Simulation summary

Within r2SCAN+rVV10, the etch step (*O)3SiCl + HF(g) + NH3(g) → (*O)2SiClF + *OH + NH3(g) (HF breaking the Si-O back bond, with NH3 as the proton's relay) on SiO2(101) (α-cristobalite, 4.9 Cl/nm²) (simulation cell of 1.63 nm²) is found to have a zero-point energy correction to the barrier relative to the adsorbed reactant of -0.03 eV, a zero-point correction to the barrier measured from the separated reactants of 0.13 eV, a zero-point correction ΔE_ZPE to the adsorption energy of the co-adsorbed reactant pair of 0.16 eV and a ΔE_ZPE (separated reactants → separated products) of 0.11 eV.
Within r2SCAN+rVV10, the etch step (*N)2(*NH)Si(OCH3) + HF(g) + H2O(g) → (*N)2SiF(OCH3)···*NH2 + H2O(g) (HF adding across the Si-N back bond (to *NH), with H2O as the proton's relay) on β-Si3N4(0001) with 6.0 NH2 and 6.0 NH per nm² (1.50 nm² cell) is found to have a zero-point energy correction to the barrier relative to the adsorbed reactant of 0.03 eV and a zero-point correction ΔE_ZPE to the adsorption energy of the co-adsorbed reactant pair of 0.16 eV.